Relaxed structures from a DFT study of the etch step (*O)SiF3 + F2(g) → *OF + SiF4(g) (F2 breaking the last Si-O back bond; once the site has reacted with 1 HF) on α-quartz SiO2(0001) with 9.7 geminal silanols per nm²

They can include metastable forms, forms that only their symmetry keeps from distorting, and reference structures, such as a clean host or a free molecule. Many lattices were held, and may come from another functional. Learned potentials proposed many of the starting structures, and made any amorphous part.

A slab (1 F, 27 H, 82 O and 34 Si atoms), relaxed in r2SCAN+rVV10 with the first 56 atoms held:
144
Lattice="12.8783 0 0 -6.4392 11.153 0 0 0 22.5" pbc="T T F"
O 4.898 0.035 6
H 0.004 0.703 6.009
O 0.299 1.628 6
H 8.283 2.296 6.009
O 8.578 3.221 6
H 3.683 3.89 6.009
O 3.978 4.815 6
H -0.916 5.483 6.009
O -0.621 6.408 6
H 7.363 7.076 6.009
O 7.658 8.001 6
H 2.764 8.669 6.009
O 3.058 9.595 6
H -1.836 10.263 6.009
H 6.634 0.006 6.192
H 2.035 1.599 6.192
H 10.314 3.192 6.192
H 5.714 4.786 6.192
H 1.115 6.379 6.192
H -3.484 7.972 6.192
H 4.794 9.565 6.192
O 7.541 0.274 6.441
O 2.942 1.867 6.441
O -1.658 3.46 6.441
O 6.621 5.053 6.441
O 2.022 6.647 6.441
O -2.578 8.24 6.441
O 5.701 9.833 6.441
Si 4.106 0.968 7.098
Si -0.493 2.562 7.098
Si 7.786 4.155 7.098
Si 3.187 5.748 7.098
Si -1.413 7.341 7.098
Si 6.866 8.935 7.098
Si 2.267 10.528 7.098
O 9.677 0.513 7.697
O 5.077 2.107 7.697
O 0.478 3.7 7.697
O 8.757 5.293 7.697
O 4.157 6.887 7.697
O -0.442 8.48 7.697
O -5.042 10.073 7.697
O -0.869 1.538 8.291
O 7.41 3.131 8.291
O 2.81 4.724 8.291
O -1.789 6.317 8.291
O 6.49 7.911 8.291
O 1.891 9.504 8.291
O -2.709 11.097 8.291
Si 10.744 0.739 8.89
Si 6.144 2.333 8.89
Si 1.545 3.926 8.89
Si -3.054 5.519 8.89
Si 5.225 7.113 8.89
Si 0.625 8.706 8.89
Si -3.974 10.299 8.89
O 6.666 0.913 9.448
O 2.047 2.528 9.539
O 10.294 4.105 9.496
O 5.693 5.687 9.478
O 1.083 7.288 9.5
O -3.484 8.883 9.466
O 4.783 10.469 9.473
O 10.051 1.574 10.087
O 5.477 3.151 10.113
O 0.851 4.764 10.085
O 9.135 6.38 10.091
O 4.502 7.934 10.073
O -0.05 9.542 10.093
O -4.653 11.139 10.09
Si 1.733 1.464 10.725
Si 10.004 3.064 10.7
Si 5.427 4.659 10.695
Si 0.821 6.248 10.71
Si -3.757 7.881 10.705
Si 4.452 9.431 10.669
Si -0.077 11.045 10.655
O 4.874 0.148 11.234
O 0.262 1.7 11.339
O 2.975 9.688 11.28
O 8.543 3.278 11.356
O 3.969 4.841 11.367
O -0.616 6.436 11.423
O 7.712 8.204 11.42
O 7.428 0.132 11.845
O -1.75 3.288 11.838
O 6.564 4.921 11.812
O 1.974 6.475 11.821
O -2.579 8.112 11.784
O 5.531 9.617 11.839
O 2.828 1.628 11.926
Si 4.198 0.968 12.433
Si 2.332 10.611 12.441
Si -0.439 2.61 12.477
Si 7.855 4.223 12.478
Si 3.27 5.784 12.481
Si -1.333 7.403 12.506
Si 6.891 9.071 12.52
O 9.829 0.57 12.927
O 0.623 3.718 12.974
O 8.936 5.298 12.993
O 4.334 6.87 12.992
O -0.25 8.491 13.016
O -5.099 10.323 13.025
O 5.16 2.068 13.09
O -2.384 10.865 13.556
O -0.838 1.729 13.775
O 7.372 3.369 13.761
O 2.811 4.929 13.782
O -1.843 6.628 13.826
O 6.49 8.152 13.787
O 1.952 9.743 13.752
H -5.473 10.776 13.791
Si 10.755 0.848 14.239
Si 6.16 2.459 14.313
Si 1.503 4.12 14.27
Si -3.028 5.623 14.304
Si 5.259 7.239 14.28
Si 0.708 8.852 14.27
F 3.536 0.363 14.753
O -2.143 4.367 14.852
O 4.994 10.705 14.897
O 6.953 1.235 15.01
O 6.008 5.983 14.971
O 1.434 7.608 15.003
O 2.169 2.86 15.066
H 10.323 3.525 15.136
H -1.128 9.749 15.144
H 4.574 9.851 15.118
H 6.594 0.344 15.206
H -0.389 4.857 15.186
O 0.573 5.048 15.237
H 5.591 5.131 15.203
H 0.993 6.751 15.191
H 8.915 1.605 15.273
O 9.875 1.774 15.263
O 5.263 3.356 15.349
H 7.966 6.261 15.326
H 3.361 7.89 15.283
O 4.314 8.098 15.303
O -0.177 9.775 15.305
H 4.311 3.171 15.352
O 8.929 6.269 15.453
H 1.595 2.276 15.569

A slab (1 F, 27 H, 82 O and 34 Si atoms), relaxed in r2SCAN+rVV10 with the first 56 atoms held:
144
Lattice="12.8783 0 0 -6.4392 11.153 0 0 0 22.5" pbc="T T F"
O 4.898 0.035 6
H 0.004 0.703 6.009
O 0.299 1.628 6
H 8.283 2.296 6.009
O 8.578 3.221 6
H 3.683 3.89 6.009
O 3.978 4.815 6
H -0.916 5.483 6.009
O -0.621 6.408 6
H 7.363 7.076 6.009
O 7.658 8.001 6
H 2.764 8.669 6.009
O 3.058 9.595 6
H -1.836 10.263 6.009
H 6.634 0.006 6.192
H 2.035 1.599 6.192
H 10.314 3.192 6.192
H 5.714 4.786 6.192
H 1.115 6.379 6.192
H -3.484 7.972 6.192
H 4.794 9.565 6.192
O 7.541 0.274 6.441
O 2.942 1.867 6.441
O -1.658 3.46 6.441
O 6.621 5.053 6.441
O 2.022 6.647 6.441
O -2.578 8.24 6.441
O 5.701 9.833 6.441
Si 4.106 0.968 7.098
Si -0.493 2.562 7.098
Si 7.786 4.155 7.098
Si 3.187 5.748 7.098
Si -1.413 7.341 7.098
Si 6.866 8.935 7.098
Si 2.267 10.528 7.098
O 9.677 0.513 7.697
O 5.077 2.107 7.697
O 0.478 3.7 7.697
O 8.757 5.293 7.697
O 4.157 6.887 7.697
O -0.442 8.48 7.697
O -5.042 10.073 7.697
O -0.869 1.538 8.291
O 7.41 3.131 8.291
O 2.81 4.724 8.291
O -1.789 6.317 8.291
O 6.49 7.911 8.291
O 1.891 9.504 8.291
O -2.709 11.097 8.291
Si 10.744 0.739 8.89
Si 6.144 2.333 8.89
Si 1.545 3.926 8.89
Si -3.054 5.519 8.89
Si 5.225 7.113 8.89
Si 0.625 8.706 8.89
Si -3.974 10.299 8.89
O 6.624 0.911 9.479
O 2.049 2.522 9.522
O 10.299 4.106 9.495
O 5.706 5.691 9.473
O 1.084 7.289 9.503
O -3.476 8.884 9.463
O 4.783 10.466 9.467
O 10.056 1.575 10.089
O 5.482 3.163 10.108
O 0.864 4.761 10.091
O 9.131 6.381 10.087
O 4.499 7.931 10.073
O -0.057 9.542 10.094
O -4.654 11.135 10.089
Si 1.743 1.465 10.713
Si 10.017 3.067 10.702
Si 5.445 4.667 10.694
Si 0.837 6.246 10.714
Si -3.74 7.882 10.703
Si 4.452 9.428 10.663
Si -0.09 11.034 10.69
O 0.275 1.705 11.332
O 2.979 9.684 11.275
O 4.886 0.103 11.353
O 8.562 3.287 11.366
O 3.991 4.857 11.369
O -0.597 6.416 11.435
O 7.74 8.226 11.434
O 7.447 0.13 11.848
O -1.731 3.293 11.834
O 6.589 4.938 11.803
O 1.996 6.483 11.818
O -2.548 8.097 11.768
O 5.533 9.614 11.829
O 2.851 1.637 11.895
Si 2.349 10.61 12.442
Si 4.218 1.037 12.472
Si -0.42 2.615 12.472
Si 7.885 4.254 12.475
Si 3.292 5.798 12.482
Si -1.303 7.403 12.505
Si 6.901 9.098 12.513
O 9.851 0.568 12.918
O 5.19 2.2 13.021
O 0.649 3.716 12.97
O 8.973 5.331 12.974
O 4.354 6.886 12.998
O -0.202 8.48 12.998
O -5.124 10.386 12.996
H -5.533 10.857 13.733
O -0.819 1.731 13.768
O 7.41 3.424 13.779
O 2.836 4.934 13.778
O -1.817 6.655 13.84
O 6.51 8.185 13.789
O 1.984 9.74 13.756
F -2.622 9.988 13.808
O 4.086 0.246 13.963
Si 10.77 0.855 14.232
Si 6.185 2.506 14.283
Si 1.543 4.101 14.261
Si -3.001 5.637 14.298
Si 5.284 7.262 14.279
Si 0.744 8.838 14.262
O -2.117 4.375 14.834
O 6.96 1.241 14.925
O 5.008 10.719 14.903
O 2.238 2.828 15.018
O 6.041 6.006 14.966
O 1.473 7.584 14.979
H 6.573 0.367 15.134
H 10.343 3.534 15.114
H 4.589 9.863 15.122
H 8.925 1.625 15.241
O 9.885 1.79 15.244
H -0.349 4.821 15.193
H 5.623 5.157 15.204
H 1.032 6.731 15.18
H -1.089 9.641 15.235
H 4.337 3.191 15.344
O 0.615 4.999 15.258
H 7.986 6.26 15.321
H 3.386 7.896 15.285
O 4.337 8.111 15.308
O -0.133 9.756 15.302
O 5.292 3.365 15.352
O 8.949 6.266 15.451
H 1.688 2.255 15.559

A slab (1 F, 27 H, 82 O and 34 Si atoms), relaxed in r2SCAN+rVV10 with the first 56 atoms held:
144
Lattice="12.8783 0 0 -6.4392 11.153 0 0 0 22.5" pbc="T T F"
O 4.898 0.035 6
H 0.004 0.703 6.009
O 0.299 1.628 6
H 8.283 2.296 6.009
O 8.578 3.221 6
H 3.683 3.89 6.009
O 3.978 4.815 6
H -0.916 5.483 6.009
O -0.621 6.408 6
H 7.363 7.076 6.009
O 7.658 8.001 6
H 2.764 8.669 6.009
O 3.058 9.595 6
H -1.836 10.263 6.009
H 6.634 0.006 6.192
H 2.035 1.599 6.192
H 10.314 3.192 6.192
H 5.714 4.786 6.192
H 1.115 6.379 6.192
H -3.484 7.972 6.192
H 4.794 9.565 6.192
O 7.541 0.274 6.441
O 2.942 1.867 6.441
O -1.658 3.46 6.441
O 6.621 5.053 6.441
O 2.022 6.647 6.441
O -2.578 8.24 6.441
O 5.701 9.833 6.441
Si 4.106 0.968 7.098
Si -0.493 2.562 7.098
Si 7.786 4.155 7.098
Si 3.187 5.748 7.098
Si -1.413 7.341 7.098
Si 6.866 8.935 7.098
Si 2.267 10.528 7.098
O 9.677 0.513 7.697
O 5.077 2.107 7.697
O 0.478 3.7 7.697
O 8.757 5.293 7.697
O 4.157 6.887 7.697
O -0.442 8.48 7.697
O -5.042 10.073 7.697
O -0.869 1.538 8.291
O 7.41 3.131 8.291
O 2.81 4.724 8.291
O -1.789 6.317 8.291
O 6.49 7.911 8.291
O 1.891 9.504 8.291
O -2.709 11.097 8.291
Si 10.744 0.739 8.89
Si 6.144 2.333 8.89
Si 1.545 3.926 8.89
Si -3.054 5.519 8.89
Si 5.225 7.113 8.89
Si 0.625 8.706 8.89
Si -3.974 10.299 8.89
O 6.631 0.913 9.481
O 2.029 2.514 9.5
O 10.292 4.1 9.49
O 5.707 5.692 9.48
O 1.094 7.292 9.504
O -3.485 8.888 9.487
O 4.798 10.468 9.461
O 10.047 1.568 10.087
O 5.477 3.159 10.108
O 0.856 4.768 10.089
O 9.156 6.377 10.1
O 4.502 7.933 10.072
O -0.062 9.539 10.094
O -4.653 11.137 10.088
Si 1.709 1.47 10.693
Si 10.001 3.061 10.696
Si 5.437 4.664 10.695
Si 0.83 6.254 10.716
Si -3.757 7.874 10.72
Si 4.458 9.434 10.656
Si -0.098 11.033 10.686
O 2.978 9.699 11.247
O 4.863 0.106 11.318
O 0.24 1.682 11.312
O 8.541 3.278 11.351
O 3.975 4.844 11.355
O -0.602 6.479 11.432
O 7.689 8.143 11.415
O -1.754 3.28 11.835
O 6.567 4.913 11.823
O 1.983 6.469 11.832
O -2.594 8.12 11.825
O 5.531 9.616 11.832
O 7.425 0.106 11.862
O 2.836 1.711 11.852
Si 4.172 1.044 12.419
Si 2.341 10.591 12.434
Si -0.453 2.577 12.469
Si 7.868 4.224 12.481
Si 3.278 5.769 12.485
Si -1.326 7.421 12.535
Si 6.886 9.057 12.502
O 9.822 0.555 12.935
O 0.63 3.678 12.943
O 8.955 5.295 12.993
O 4.348 6.848 13.005
O -5.182 10.368 12.951
O 5.244 2.047 13.051
O -0.26 8.504 13.097
H -4.353 10.305 13.444
O 3.532 0.143 13.7
O 2.003 9.672 13.72
O -0.852 1.713 13.772
O 7.405 3.373 13.776
O 2.83 4.879 13.766
O -1.822 6.612 13.838
O 6.509 8.14 13.78
Si 1.541 4.026 14.23
Si 10.741 0.843 14.253
Si 6.207 2.438 14.304
Si -3.006 5.603 14.307
Si 5.289 7.217 14.28
Si 0.811 8.754 14.288
F -1.752 10.701 14.348
O 2.232 2.735 14.95
O -2.128 4.349 14.858
O 1.526 7.435 14.887
O 7.019 1.219 14.994
O 6.051 5.953 14.952
O 4.905 10.712 14.983
H 10.336 3.492 15.109
H 1.076 6.58 15.079
H 4.509 9.835 15.137
O 9.869 1.825 15.237
H 1.681 1.989 15.207
H -0.338 4.75 15.191
O 0.628 4.926 15.243
H 5.621 5.114 15.2
H 6.65 0.359 15.262
H 8.913 1.638 15.274
H 4.323 3.109 15.312
O 5.276 3.291 15.345
H 7.988 6.235 15.33
H 3.399 7.803 15.299
O 4.343 8.047 15.324
O 8.952 6.266 15.452
O 0.148 9.652 15.495
H -0.532 9.246 16.041

A slab (1 F, 27 H, 82 O and 34 Si atoms), relaxed in r2SCAN+rVV10 with the first 56 atoms held:
144
Lattice="12.8783 0 0 -6.4392 11.153 0 0 0 22.5" pbc="T T F"
O 4.898 0.035 6
H 0.004 0.703 6.009
O 0.299 1.628 6
H 8.283 2.296 6.009
O 8.578 3.222 6
H 3.683 3.89 6.009
O 3.978 4.815 6
H -0.916 5.483 6.009
O -0.621 6.408 6
H 7.363 7.076 6.009
O 7.658 8.001 6
H 2.764 8.669 6.009
O 3.058 9.595 6
H -1.836 10.263 6.009
H 6.634 0.006 6.192
H 2.035 1.599 6.192
H 10.314 3.192 6.192
H 5.714 4.786 6.192
H 1.115 6.379 6.192
H -3.484 7.972 6.192
H 4.794 9.565 6.192
O 7.541 0.274 6.441
O 2.942 1.867 6.441
O -1.658 3.46 6.441
O 6.621 5.054 6.441
O 2.022 6.647 6.441
O -2.578 8.24 6.441
O 5.701 9.833 6.441
Si 4.106 0.968 7.098
Si -0.493 2.562 7.098
Si 7.786 4.155 7.098
Si 3.186 5.748 7.098
Si -1.413 7.342 7.098
Si 6.866 8.935 7.098
Si 2.267 10.528 7.098
O 9.677 0.514 7.697
O 5.077 2.107 7.697
O 0.478 3.7 7.697
O 8.757 5.293 7.697
O 4.157 6.887 7.697
O -0.442 8.48 7.697
O -5.042 10.073 7.697
O -0.869 1.538 8.291
O 7.41 3.131 8.291
O 2.81 4.724 8.291
O -1.789 6.317 8.291
O 6.49 7.911 8.291
O 1.891 9.504 8.291
O -2.709 11.097 8.291
Si 10.744 0.739 8.89
Si 6.144 2.333 8.89
Si 1.545 3.926 8.89
Si -3.054 5.519 8.89
Si 5.224 7.113 8.89
Si 0.625 8.706 8.89
Si -3.974 10.299 8.89
O 6.667 0.913 9.447
O 2.045 2.528 9.541
O 10.295 4.105 9.498
O 5.694 5.688 9.479
O 1.084 7.289 9.501
O -3.485 8.882 9.467
O 4.783 10.468 9.473
O 10.053 1.573 10.088
O 5.477 3.152 10.113
O 0.85 4.765 10.084
O 9.135 6.379 10.091
O 4.502 7.935 10.075
O -0.052 9.542 10.093
O -4.654 11.139 10.09
Si 1.731 1.464 10.726
Si 10.005 3.064 10.702
Si 5.428 4.659 10.696
Si 0.82 6.249 10.71
Si -3.76 7.879 10.705
Si 4.454 9.431 10.671
Si -0.077 11.045 10.654
O 4.873 0.151 11.23
O 0.26 1.696 11.342
O 2.978 9.688 11.284
O 8.546 3.278 11.359
O 3.969 4.842 11.366
O -0.616 6.442 11.424
O 7.703 8.195 11.416
O 7.428 0.131 11.844
O -1.747 3.288 11.839
O 6.565 4.92 11.812
O 1.974 6.475 11.822
O -2.585 8.112 11.787
O 5.535 9.622 11.838
O 2.827 1.629 11.926
Si 4.199 0.972 12.43
Si 2.331 10.612 12.443
Si -0.439 2.606 12.48
Si 7.856 4.223 12.48
Si 3.27 5.784 12.48
Si -1.335 7.407 12.507
Si 6.892 9.068 12.518
O 9.827 0.571 12.93
O 0.628 3.712 12.976
O 8.937 5.298 12.995
O 4.335 6.871 12.992
O -0.256 8.497 13.02
O -5.08 10.311 13.015
O 5.161 2.076 13.082
O -2.373 10.87 13.554
O -0.842 1.729 13.778
O 7.372 3.37 13.764
O 2.812 4.929 13.781
O -1.841 6.63 13.828
O 6.487 8.158 13.79
O 1.949 9.744 13.754
H -5.41 10.745 13.811
Si 10.751 0.851 14.244
Si 6.158 2.46 14.31
Si 1.507 4.117 14.27
Si -3.028 5.626 14.305
Si 5.257 7.24 14.28
Si 0.71 8.848 14.27
F 3.555 0.362 14.756
O -2.145 4.371 14.858
O 4.982 10.709 14.91
O 6.945 1.233 15.005
O 6.009 5.984 14.97
O 1.439 7.596 14.986
O 2.178 2.862 15.071
H 10.321 3.527 15.136
H 4.561 9.853 15.123
H 6.584 0.343 15.202
H -0.389 4.851 15.183
O 0.574 5.04 15.24
H 5.592 5.132 15.2
H 0.997 6.74 15.178
H -1.117 9.696 15.227
H 8.91 1.613 15.272
O 9.87 1.784 15.261
H 4.306 3.173 15.344
O 5.26 3.356 15.346
H 7.965 6.267 15.324
H 3.356 7.883 15.279
O 4.308 8.094 15.304
O -0.16 9.765 15.323
O 8.928 6.278 15.451
H 1.611 2.299 15.604

A slab (5 F, 27 H, 82 O and 35 Si atoms), relaxed in r2SCAN+rVV10 with the first 56 atoms held:
149
Lattice="12.8783 0 0 -6.4392 11.153 0 0 0 25" pbc="T T F"
O 4.898 0.035 6
H 0.004 0.703 6.009
O 0.299 1.628 6
H 8.283 2.296 6.009
O 8.578 3.221 6
H 3.683 3.89 6.009
O 3.978 4.815 6
H -0.916 5.483 6.009
O -0.621 6.408 6
H 7.363 7.076 6.009
O 7.658 8.001 6
H 2.764 8.669 6.009
O 3.058 9.595 6
H -1.836 10.263 6.009
H 6.634 0.006 6.192
H 2.035 1.599 6.192
H 10.314 3.192 6.192
H 5.714 4.786 6.192
H 1.115 6.379 6.192
H -3.484 7.972 6.192
H 4.794 9.565 6.192
O 7.541 0.274 6.441
O 2.942 1.867 6.441
O -1.658 3.46 6.441
O 6.621 5.053 6.441
O 2.022 6.647 6.441
O -2.578 8.24 6.441
O 5.701 9.833 6.441
Si 4.106 0.968 7.098
Si -0.493 2.562 7.098
Si 7.786 4.155 7.098
Si 3.187 5.748 7.098
Si -1.413 7.341 7.098
Si 6.866 8.935 7.098
Si 2.267 10.528 7.098
O 9.677 0.513 7.697
O 5.077 2.107 7.697
O 0.478 3.7 7.697
O 8.757 5.293 7.697
O 4.157 6.887 7.697
O -0.442 8.48 7.697
O -5.042 10.073 7.697
O -0.869 1.538 8.291
O 7.41 3.131 8.291
O 2.81 4.724 8.291
O -1.789 6.317 8.291
O 6.49 7.911 8.291
O 1.891 9.504 8.291
O -2.709 11.097 8.291
Si 10.744 0.739 8.89
Si 6.144 2.333 8.89
Si 1.545 3.926 8.89
Si -3.054 5.519 8.89
Si 5.225 7.113 8.89
Si 0.625 8.706 8.89
Si -3.974 10.299 8.89
O 6.623 0.91 9.48
O 2.049 2.523 9.514
O 10.298 4.106 9.499
O 5.709 5.696 9.484
O 1.094 7.29 9.498
O -3.478 8.888 9.481
O 4.797 10.469 9.466
O 10.05 1.57 10.086
O 5.477 3.164 10.101
O 0.858 4.765 10.091
O 9.143 6.384 10.095
O 4.493 7.931 10.068
O -0.069 9.536 10.09
O -4.658 11.138 10.085
Si 4.436 9.429 10.649
Si 1.738 1.47 10.704
Si 9.999 3.061 10.697
Si 5.431 4.662 10.693
Si 0.834 6.254 10.712
Si -3.742 7.882 10.718
Si -0.132 11.031 10.682
O 2.953 9.698 11.225
O 4.834 0.098 11.306
O 0.257 1.697 11.306
O 8.537 3.28 11.341
O 3.969 4.848 11.35
O -0.595 6.463 11.432
O 7.727 8.212 11.44
O -1.759 3.274 11.844
O 6.562 4.919 11.821
O 1.986 6.48 11.826
O -2.576 8.103 11.815
O 5.498 9.599 11.84
O 7.393 0.1 11.861
O 2.825 1.653 11.898
Si 2.309 10.582 12.416
Si 4.157 0.965 12.486
Si -0.447 2.581 12.461
Si 7.853 4.213 12.476
Si 3.276 5.773 12.48
Si -1.326 7.394 12.537
Si 6.863 9.062 12.512
O 9.792 0.551 12.911
O 5.204 2.066 13.025
O 0.618 3.671 12.985
O 8.942 5.282 12.996
O 4.349 6.846 13.004
O -5.191 10.38 13.007
O -0.282 8.487 13.111
H -5.783 11.015 13.441
O -0.829 1.631 13.719
O 1.991 9.654 13.7
O 3.835 0.013 13.759
O 7.396 3.348 13.759
O 2.82 4.895 13.764
O -1.821 6.555 13.821
O 6.495 8.144 13.786
Si 10.739 0.794 14.212
Si 6.174 2.431 14.277
Si 1.545 4.04 14.257
Si -2.975 5.521 14.288
Si 5.282 7.206 14.286
Si 0.78 8.779 14.301
F -3.61 8.917 14.693
O -2.081 4.258 14.79
Si -3.365 10.442 14.944
O 4.957 10.637 14.852
O 6.963 1.2 14.965
O 2.265 2.767 14.979
O 6.061 5.955 14.955
O 1.486 7.481 14.956
H 10.375 3.429 15.105
H 1.043 6.624 15.146
H 4.536 9.792 15.102
H 6.606 0.323 15.216
O 9.894 1.737 15.25
H -0.33 4.746 15.219
H 5.651 5.102 15.194
H 8.929 1.593 15.258
H 4.318 3.153 15.305
O 5.275 3.317 15.321
O 0.633 4.931 15.277
H 3.389 7.801 15.312
O 4.336 8.034 15.333
F 1.774 0.037 15.447
H 1.736 2.079 15.4
H 8.052 6.254 15.362
O 0.085 9.744 15.422
O 8.988 6.041 15.52
H -0.542 9.374 16.056
F -2.43 10.498 16.219
F -2.333 7.238 16.691
F -1.208 7.892 17.312

A slab (5 F, 27 H, 82 O and 35 Si atoms), relaxed in r2SCAN+rVV10 with the first 56 atoms held:
149
Lattice="12.8783 0 0 -6.4392 11.153 0 0 0 25" pbc="T T F"
O 4.898 0.035 6
H 0.004 0.703 6.009
O 0.299 1.628 6
H 8.283 2.296 6.009
O 8.578 3.221 6
H 3.683 3.89 6.009
O 3.978 4.815 6
H -0.916 5.483 6.009
O -0.621 6.408 6
H 7.363 7.076 6.009
O 7.658 8.001 6
H 2.764 8.669 6.009
O 3.058 9.595 6
H -1.836 10.263 6.009
H 6.634 0.006 6.192
H 2.035 1.599 6.192
H 10.314 3.192 6.192
H 5.714 4.786 6.192
H 1.115 6.379 6.192
H -3.484 7.972 6.192
H 4.794 9.565 6.192
O 7.541 0.274 6.441
O 2.942 1.867 6.441
O -1.658 3.46 6.441
O 6.621 5.053 6.441
O 2.022 6.647 6.441
O -2.578 8.24 6.441
O 5.701 9.833 6.441
Si 4.106 0.968 7.098
Si -0.493 2.562 7.098
Si 7.786 4.155 7.098
Si 3.187 5.748 7.098
Si -1.413 7.341 7.098
Si 6.866 8.935 7.098
Si 2.267 10.528 7.098
O 9.677 0.513 7.697
O 5.077 2.107 7.697
O 0.478 3.7 7.697
O 8.757 5.293 7.697
O 4.157 6.887 7.697
O -0.442 8.48 7.697
O -5.042 10.073 7.697
O -0.869 1.538 8.291
O 7.41 3.131 8.291
O 2.81 4.724 8.291
O -1.789 6.317 8.291
O 6.49 7.911 8.291
O 1.891 9.504 8.291
O -2.709 11.097 8.291
Si 10.744 0.739 8.89
Si 6.144 2.333 8.89
Si 1.545 3.926 8.89
Si -3.054 5.519 8.89
Si 5.225 7.113 8.89
Si 0.625 8.706 8.89
Si -3.974 10.299 8.89
O 6.622 0.91 9.48
O 2.049 2.523 9.514
O 10.298 4.106 9.497
O 5.709 5.697 9.484
O 1.096 7.29 9.498
O -3.478 8.888 9.482
O 4.796 10.469 9.465
O 10.049 1.571 10.085
O 5.477 3.164 10.101
O 0.857 4.766 10.091
O 9.143 6.384 10.096
O 4.492 7.931 10.067
O -0.07 9.535 10.09
O -4.657 11.138 10.085
Si 4.435 9.43 10.649
Si 1.738 1.47 10.704
Si 9.998 3.062 10.696
Si 5.431 4.662 10.694
Si 0.834 6.255 10.711
Si -3.742 7.881 10.719
Si -0.133 11.031 10.682
O 2.951 9.699 11.224
O 4.831 0.098 11.305
O 0.256 1.698 11.303
O 8.535 3.283 11.34
O 3.967 4.847 11.349
O -0.596 6.467 11.43
O 7.726 8.21 11.44
O -1.761 3.274 11.844
O 6.56 4.919 11.822
O 1.985 6.479 11.827
O -2.579 8.102 11.819
O 5.498 9.596 11.84
O 7.39 0.099 11.862
O 2.824 1.654 11.898
Si 2.307 10.581 12.416
Si 4.157 0.965 12.486
Si -0.449 2.581 12.459
Si 7.853 4.214 12.476
Si 3.275 5.772 12.48
Si -1.327 7.395 12.538
Si 6.862 9.059 12.512
O 9.789 0.552 12.91
O 5.205 2.066 13.023
O 0.615 3.672 12.984
O 8.941 5.283 12.998
O 4.348 6.843 13.006
O -5.191 10.376 13.007
O -0.286 8.49 13.114
H -5.78 11.005 13.454
O -0.83 1.631 13.718
O 1.991 9.653 13.7
O 3.833 0.016 13.761
O 7.397 3.348 13.758
O 2.819 4.891 13.762
O -1.818 6.55 13.82
O 6.493 8.143 13.787
Si 10.739 0.792 14.209
Si 6.174 2.431 14.276
Si 1.543 4.038 14.256
Si -2.972 5.518 14.287
Si 5.281 7.205 14.289
Si 0.778 8.779 14.303
F -3.603 8.919 14.7
O -2.082 4.252 14.787
O 4.959 10.633 14.843
Si -3.363 10.445 14.948
O 6.963 1.201 14.966
O 2.258 2.762 14.978
O 6.059 5.957 14.962
O 1.483 7.479 14.955
H 10.373 3.423 15.101
H 1.04 6.623 15.146
H 4.538 9.789 15.096
H 6.606 0.324 15.218
H -0.33 4.745 15.22
H 5.65 5.102 15.198
H 8.931 1.588 15.26
O 9.896 1.731 15.252
H 4.318 3.151 15.305
O 5.275 3.317 15.32
O 0.633 4.93 15.276
H 3.385 7.802 15.31
O 4.332 8.036 15.332
F 1.771 0.032 15.449
H 1.726 2.078 15.399
H 8.066 6.268 15.366
O 0.086 9.742 15.428
O 8.997 6.039 15.524
H -0.536 9.371 16.065
F -2.428 10.512 16.224
F -2.344 7.253 16.688
F -1.247 7.924 17.343
